Simulation summary

When an O atom (bonded to 3 In and 1 Zn; 3.22 Å from the defect) at an O vacancy with one H 2.3 Å away (charge -1; as H on metal; the missing O was bonded to 1 In and 3 Zn; the metals nearest to the vacant site are In at 1.5 Å, Zn at 1.7 Å, Zn at 1.9 Å, Zn at 2.4 Å and Zn at 3.4 Å) in amorphous In-Zn oxide (In:Zn = 1:1) is calculated with r²SCAN (remark: not checked against measurements; a learned potential made the glass; it may ionize in a larger cell; metals trap two of the electrons, and in HSE06 such forms are almost never as stable as charge +1; without the cell's charged background, about 0.2 eV higher per unit of positive charge; with the core hole its sign may differ), the O 1s binding energy shift without final-state effects, relative to the O average in the defect-free film is -0.18 eV and the O 1s BE shift (initial state only, same atom, defective minus pristine) is -0.12 eV.